Fe1 S6 Ti3 (P3̄1c), neutral vacant Fe site, 40-atom supercell; r2SCAN; mean outward shift of the defect site's first shell of neighbours: 0.052 Å; largest shift of a host atom: 0.110 Å
Zr2TiNb3N6 (P3m1), neutral Ti-on-Nb antisite (site 2 of 3), 48-atom cell; r2SCAN; mean outward shift of the defect site's first shell of neighbours: -0.014 Å; largest shift of a host atom: 0.030 Å
LaYTl2S4 (P2/m), neutral La-on-Tl antisite (site 1 of 2), 32-atom cell; r2SCAN; mean outward shift of the defect site's first shell of neighbours: -0.141 Å; largest shift of a host atom: 0.172 Å
B3 Ir1 (P6̄m2), neutral vacant Ir site, 72-atom supercell; r2SCAN; mean outward shift of the defect site's first shell of neighbours: -0.043 Å; largest shift of a host atom: 0.086 Å
B2 Ga1 Rh5 Sc2 (P4/mbm), neutral B on the Ga site, 40-atom supercell; r2SCAN; mean outward shift of the defect site's first shell of neighbours: -0.092 Å; largest shift of a host atom: 0.095 Å
Ag1 I5 Na4 (R3̄m), neutral vacant Na site (site 2 of 2), 30-atom supercell; r2SCAN; mean outward shift of the defect site's first shell of neighbours: 0.067 Å; largest shift of a host atom: 0.194 Å
Mg14 Si1 Zn1 (P6̄m2), neutral vacant Mg site (next to 10 Mg and 2 Si), 32-atom supercell; r2SCAN; mean outward shift of the defect site's first shell of neighbours: -0.088 Å; largest shift of a host atom: 0.433 Å
YPd4Al3 (R-3m), neutral Pd vacancy (14-fold site), 32-atom cell; r2SCAN; mean outward shift of the defect site's first shell of neighbours: -0.027 Å; largest shift of a host atom: 0.135 Å
B2 P1 Ta5 (Fmmm), neutral vacant Ta site (4-fold site), 32-atom supercell; r2SCAN; mean outward shift of the defect site's first shell of neighbours: 0.030 Å; largest shift of a host atom: 0.100 Å
Ga3Al2N2P3 (Cm), neutral Ga vacancy (site 2 of 3), 30-atom cell; r2SCAN (remark: doubtful: the result may have an error that comes from the set-up or the analysis); mean outward shift of the defect site's first shell of neighbours: 0.365 Å
gallium oxide (Ga₂O₃) (R3m), neutral vacant O site (site 2 of 3), 35-atom supercell; r2SCAN; mean outward shift of the defect site's first shell of neighbours: -0.200 Å; largest shift of a host atom: 0.201 Å
Rh2CuAl (P4/mmm), neutral Cu-on-Al antisite, 32-atom cell; r2SCAN; mean outward shift of the defect site's first shell of neighbours: 0.021 Å; largest shift of a host atom: 0.033 Å
B1 Fe1 Ir1 (Fdd2), neutral vacant B site, 24-atom supercell; r2SCAN; mean outward shift of the defect site's first shell of neighbours: -0.051 Å; largest shift of a host atom: 0.125 Å
As5 Ga8 Sb3 (P4̄), neutral Sb on the As site (site 1 of 4), 32-atom supercell; r2SCAN; mean outward shift of the defect site's first shell of neighbours: 0.123 Å; largest shift of a host atom: 0.124 Å
As5 B1 Ga4 (R3m), neutral vacant B site, 40-atom supercell; r2SCAN; mean outward shift of the defect site's first shell of neighbours: 0.005 Å; largest shift of a host atom: 0.573 Å
In3Ga4As7 (R3), neutral In vacancy, 28-atom cell; r2SCAN; mean outward shift of the defect site's first shell of neighbours: -0.282 Å; largest shift of a host atom: 0.313 Å
As4 Ge1 S3 Y8 (R3̄m), neutral As on the S site, 32-atom supercell; r2SCAN; mean outward shift of the defect site's first shell of neighbours: -0.002 Å; largest shift of a host atom: 0.021 Å
Au1 Fe2 Pd5 (Pbam), neutral Au on the Pd site (site 3 of 3), 32-atom supercell; PBEsol; mean outward shift of the defect site's first shell of neighbours: 0.024 Å; largest shift of a host atom: 0.046 Å
Mg2Rh (Cmcm), neutral Mg vacancy (12-fold site), 36-atom cell; r2SCAN; mean outward shift of the defect site's first shell of neighbours: -0.096 Å; largest shift of a host atom: 0.352 Å
Ge1 Mg2 Si1 Sr2 (P4mm), neutral vacant Sr site (next to 4 Ge, 4 Mg and 1 Si), 24-atom supercell; r2SCAN; mean outward shift of the defect site's first shell of neighbours: -0.016 Å; largest shift of a host atom: 0.115 Å
Br2 Ca1 Cl1 Na1 (Cmcm), neutral Na on the Ca site, 30-atom supercell; r2SCAN; mean outward shift of the defect site's first shell of neighbours: 0.093 Å; largest shift of a host atom: 0.130 Å
Ir1 Mg1 Ru1 Sn1 (F4̄3m), neutral Ru on the Mg site, 32-atom supercell; r2SCAN; mean outward shift of the defect site's first shell of neighbours: -0.046 Å; largest shift of a host atom: 0.082 Å
Cu1 Mg1 Si1 (P31m), neutral vacant Si site (next to 6 Cu and 3 Mg), 27-atom supercell; r2SCAN; mean outward shift of the defect site's first shell of neighbours: -0.085 Å; largest shift of a host atom: 0.547 Å
Al1 As4 Ga5 P2 (P3m1), neutral vacant Ga site (site 2 of 5), 36-atom supercell; r2SCAN; mean outward shift of the defect site's first shell of neighbours: -0.119 Å; largest shift of a host atom: 0.295 Å